Computed values

Q: What does MACE-MPA-0 (machine-learned potential) give for the (100) surface of Si7C (I-42m) (10.3 Å film)?
A: The E_surf is 1.36 J/m².